First-principles data

Formula & Symmetry & System & Method & Result \\
\hline
Cu2CdSnSe2S2 & C2 & interstitial C & the study of a defect (r2SCAN, against HSE06's band edges) & defect's formation energy in mid-gap, under the growth that favours it 3.91 eV; interstitial's formation energy in mid-gap, from its element 3.91 eV \\
AgCuGa2O4 & P-6m2 & interstitial Fe & the study of a defect (r2SCAN, against HSE06's band edges) & defect's formation energy in mid-gap, under the growth that favours it 4.29 eV; interstitial's formation energy in mid-gap, from its element 2.23 eV \\
Y2Ti3O9 & Pnma & Y-site Sn & the study of a defect (r2SCAN, against HSE06's band edges) & defect's formation energy in mid-gap, under the growth that favours it -0.02 eV \\
InAlN2 & Pmc21 & interstitial C & the study of a defect (r2SCAN, against HSE06's band edges) & defect's formation energy in mid-gap, under the growth that favours it 3.04 eV; interstitial's formation energy in mid-gap, from its element 3.04 eV \\
Be2Sn2AsP3 & C2 & Sn-site Pb & the study of a defect (r2SCAN, against HSE06's band edges) & defect's formation energy in mid-gap, under the growth that favours it 0.75 eV; defect's formation energy in mid-gap on its cheapest site, under the growth that favours it 0.75 eV \\
LiNb3O8 & P21/c & native Li interstitial & the study of a defect (r2SCAN, against HSE06's band edges, with one trapped carrier's self-interaction removed) & defect's formation energy in mid-gap, under the growth that favours it -0.98 eV; interstitial's formation energy in mid-gap, from its element -2.99 eV \\
low quartz (SiO2) & - & Si-site Cu & the study of a defect (r2SCAN, against HSE06's band edges) & defect's formation energy in mid-gap, under the growth that favours it 3.08 eV \\
cinnabar-type HgSe & P3221 & As on Se's site & the study of a defect (r2SCAN+rVV10, against HSE06's band edges) & defect's formation energy in mid-gap, under the growth that favours it 0.57 eV \\
InS & Pnnm & In-site Pd & the study of a defect (r2SCAN, against HSE06's band edges) & defect's formation energy in mid-gap, under the growth that favours it 2.79 eV \\
SnGe2O6 & C2/c & Sn on Ge's site & the study of a defect (r2SCAN, against HSE06's band edges, with one trapped carrier's self-interaction removed) & defect's formation energy in mid-gap, under the growth that favours it 1.10 eV \\
Mg3BN3 & P4/mmm & B-site Pd & the study of a defect (r2SCAN, against HSE06's band edges, with one trapped carrier's self-interaction removed) & defect's formation energy in mid-gap, under the growth that favours it 3.48 eV; defect's formation energy in mid-gap on its cheapest site, under the growth that favours it 3.48 eV \\
Pb2Ti3O8 & C2/m & interstitial Zn & the study of a defect (r2SCAN+rVV10, against HSE06's band edges, with one trapped carrier's self-interaction removed) & defect's formation energy in mid-gap, under the growth that favours it 0.36 eV; interstitial's formation energy in mid-gap, from its element -0.18 eV \\
Ga7AlP8 & F-43m & Ni on Ga's site & the study of a defect (r2SCAN, against HSE06's band edges) & defect's formation energy in mid-gap, under the growth that favours it 1.28 eV; defect's formation energy in mid-gap on its cheapest site, under the growth that favours it 1.28 eV \\
Al4GeO8 & C2/m & interstitial Cu & the study of a defect (r2SCAN, against HSE06's band edges) & defect's formation energy in mid-gap, under the growth that favours it 1.57 eV; interstitial's formation energy in mid-gap, from its element 1.57 eV \\
TeSO4 & Cc & Te-site Bi & the study of a defect (r2SCAN, against HSE06's band edges, with one trapped carrier's self-interaction removed) & defect's formation energy in mid-gap, under the growth that favours it 0.73 eV \\
trigonal Mg3Sb2 & - & interstitial H & the study of a defect (r2SCAN, against HSE06's band edges) & defect's formation energy in mid-gap, under the growth that favours it 1.78 eV \\
SbS2 & C2/m & Sb-site Ti & the study of a defect (r2SCAN+rVV10, against HSE06's band edges) & defect's formation energy in mid-gap, under the growth that favours it 1.66 eV \\
MgHg4S5 & I-4m2 & interstitial Fe & the study of a defect (r2SCAN+rVV10, against HSE06's band edges) & defect's formation energy in mid-gap, under the growth that favours it 0.37 eV; interstitial's formation energy in mid-gap, from its element -0.37 eV \\
ilmenite-type CuVO3 & R-3 & vanadium-site Lu & the study of a defect (r2SCAN, against HSE06's band edges) & defect's formation energy in mid-gap, under the growth that favours it 2.87 eV \\
cubic CdSe & F-43m & interstitial Pd & the study of a defect (r2SCAN, against HSE06's band edges) & defect's formation energy in mid-gap, under the growth that favours it 1.34 eV; interstitial's formation energy in mid-gap, from its element 1.19 eV \\
Mg3CdSe4 & P-43m & Se-site P & the study of a defect (r2SCAN+rVV10, against HSE06's band edges) & defect's formation energy in mid-gap, under the growth that favours it 1.48 eV \\
MgHgZn2S4 & I-42m & interstitial N & the study of a defect (r2SCAN, against HSE06's band edges) & defect's formation energy in mid-gap, under the growth that favours it 3.92 eV; interstitial's formation energy in mid-gap, from its element 2.89 eV \\
CaF2 & Pnma & interstitial N & the study of a defect (r2SCAN, against HSE06's band edges) & defect's formation energy in mid-gap, under the growth that favours it 7.77 eV; interstitial's formation energy in mid-gap, from its element 6.74 eV \\
Ba5Sc6O14 & Cmc21 & interstitial Cl & the study of a defect (r2SCAN, against HSE06's band edges, with one trapped carrier's self-interaction removed) & defect's formation energy in mid-gap, under the growth that favours it 0.56 eV; interstitial's formation energy in mid-gap, from its element -2.08 eV \\